First-principles data

Q: What does RPBE//rev-vdW-DF2 give for the reaction Ru(C6H6)(chd)* + O* → Ru(cyclo[CCHCHCHCHCH])(chd)* + OH* on Ru(10-15) (chd: 1,3-cyclohexadiene)?
A: The activation barrier from the separately adsorbed reactants is 1.36 eV.

Q: What does optB88-vdW//rev-vdW-DF2 give for the elementary step MoO2Cl2* + Al* → MoO2Cl* + AlCl* on Mo(321) (remark: the same calculation in rev-vdW-DF2 missed its lab check; the barrier may be too low, as DFT didn't follow the whole path)?
A: The activation barrier from the separately adsorbed reactants is 0.62 eV.

Task: estimate the r2SCAN+rVV10//rev-vdW-DF2 result for cyclo[C(CH2)CHCHCHCH](ads) + O(ads) → cyclo[C(CH)CHCHCHCH](ads) + OH(ads) on Rh(211) (remark: the same calculation in rev-vdW-DF2 missed its lab check; the slab's lower magnetic state isn't used).
Answer: activation barrier from the separately adsorbed reactants 1.24 eV

Task: estimate the r2SCAN+rVV10//rev-vdW-DF2 result for the reaction NH3* + F* → NH2* + HF* on Ir(111) precovered with 7.8 F per nm² (A = 1.03 nm²) (remark: the same calculation in rev-vdW-DF2 missed its lab check on clean surfaces' barriers; a lower path, on which other bonds change too, may exist).
Answer: activation barrier from the separately adsorbed reactants 1.94 eV and energy of the transition state less that on the clean surface, both relative to the gas -0.44 eV